{"compound": "HfS2 (P-3m1) with Re on 4.17% of the Hf sites (6.2×10²⁰ cm⁻³)", "system": "bulk layered crystal, periodic array of neutral dopants, at the undoped r2SCAN+rVV10 lattice, no spin-orbit coupling", "method": "TASK on r²SCAN+rVV10 geometries", "remark": "not checked against measurements", "mean energy of the minority-spin Re d level in the conduction band relative to the VBM [eV]": 1.97, "E_min − E_VBM of the minority-spin Re d level in the conduction band [eV]": 1.78, "highest energy of the minority-spin Re d-like states in the conduction band above the top of the valence band [eV]": 2.04, "minority-spin Re d-level occupancy in the CB [%]": 0.0, "fraction of the minority-spin Re d conduction-band state localized on Re [%]": 46}